Sr-doped m-ZrO2 (P21/c, 6.25% cation substitution, charge-compensating vacancies at 3.12% of O sites, dopants sequentially filling neighboring cation planes normal to the polar-phase b axis), Zr30Sr2O62 supercell, zero stress
functional: HSE06 hybrid DFT
mean static permittivity (at fixed strain): 19.8
lowest principal static permittivity (at fixed strain): 17.1
middle principal static permittivity (at fixed strain): 20.9
highest principal static permittivity (at fixed strain): 21.3

Al-doped tetragonal (P42/nmc) HfO2 with Al on 6.25% of cation sites and compensating vacancies on 1.56% of O sites, Hf30Al2O63 SQS supercell, one configuration, matched to the polar phase's (001) plane at +2% biaxial strain, own lowest-energy orientation
functional: DFT (PBEsol)
remark: the same calculation in r2SCAN+rVV10 missed its lab check; the tetragonal cell is distorted, and is tetragonal only on average
mean static permittivity (at fixed strain): 31.7
static permittivity normal to the film (at fixed strain, with its fourfold axis in the film's plane): 36.5
lowest principal static permittivity (at fixed strain): 20.5
middle principal static permittivity (at fixed strain): 36.6
highest principal static permittivity (at fixed strain): 38.1

polar orthorhombic (Pca21) ZrO2 with Yb on 18.8% of the cation sites and compensating vacancies on 4.69% of the O sites, fully relaxed, single Zr26Yb6O61 SQS
functional: r2SCAN meta-GGA
remark: the polar phase is strongly distorted
mean static permittivity (at fixed strain): 29.3
static permittivity along the long axis a (at fixed strain): 23.9
static permittivity along b (at fixed strain): 26.8
static permittivity along the polar axis c (at fixed strain): 37.2

anatase TiO2:Be (1 Be replacing Ti, 1 O vacancy, 16-formula-unit cell), space group P1, lowest-energy configuration sampled, fully relaxed at zero pressure, a ≤ b in the parent anatase frame, single domain, strain held fixed, 0 K
functional: r2SCAN+rVV10 with PBEsol's Born charges and ε∞
remark: this method missed its lab check; the cell is polar, so this may be a frozen ferroelectric's response
mean static permittivity: 38.3
static permittivity along a: 44.7
static permittivity along b: 46.7
static permittivity along c: 23.4